Computed values

Crystal, Functional, Remark, Reaction energy (each species adsorbed separately) [eV]
the reaction SiH2F* → SiHF* + H* on Si/Ti-terminated C54-TiSi2(131) (axes a < b < c), rev-vdW-DF2, not checked against measurements, 0.11